compound, symmetry, system, functional, remark, result
vacuum-separated ZrO2 (011) slab containing 5 cation planes and constructed from the nonpolar orthorhombic structure (space group Pbcn), -, "clean slab, indexed to a 5.0 × 5.6 × 5.2 Å bulk cell", LDA on r²SCAN+rVV10 geometries, not checked against measurements; the Pbcn crystal isn't quite a minimum; it may have no barrier to the lower form; only metastable, surface energy (mean of both faces) 1.84 J/m²; energy relative to the bulk monoclinic (P21/c) phase 1081.0 meV per cation; magnitude of the difference between its faces' vacuum levels 0.00 eV
"slab model of the monoclinic Hf0.5Zr0.5O2 (111) surface (P21/c, free-standing, 5 cation layers)", -, "Hf/Zr alternating plane by plane, after adsorption of 1 HCl per side per 49 Å² cell", one-shot HSE06 on r²SCAN+rVV10 orbitals and geometries, not checked against measurements, "surface energy (mean of both faces, relative to the crystal and free HCl at 0 K) 0.72 J/m²; energy relative to the bulk monoclinic (P21/c) phase and free HCl at 0 K 219.1 meV per cation; energy change from the bare film (per HCl taken up, negative if favorable) -1.765 eV"
vacuum-separated HfO2 (011) slab containing 5 cation planes and constructed from the nonpolar orthorhombic structure (space group Pbcn), -, "clean slab, indexed to a 4.9 × 5.7 × 5.2 Å bulk cell", one-shot HSE06 on r²SCAN+rVV10 orbitals and geometries, not checked against measurements; it may have no barrier to the lower form; only metastable, surface energy (mean of both faces) 1.77 J/m²; energy relative to the bulk monoclinic (P21/c) phase 900.0 meV per cation
freestanding anatase (I41/amd) TiO2 (101) slab with 4 cation layers, -, "lateral cell dimensions optimized, as-cut areas used, no adsorbates", r²SCAN on r²SCAN+rVV10 geometries, not checked against measurements, surface energy (mean of both faces) 0.66 J/m²; magnitude of the difference between its faces' vacuum levels 0.00 eV
rhodium aluminide(100) surface, Pm-3m, outer planes as cut: Al/Rh/Al/Rh at depths of 0.0/1.5/3.0/4.5 Å, rev-vdW-DF2, not checked against measurements, surface energy (at mid-range chemical potentials) 2.82 J/m²; surface energy (Al-poor limit) 3.65 J/m²; surface energy (Al-rich limit) 1.99 J/m²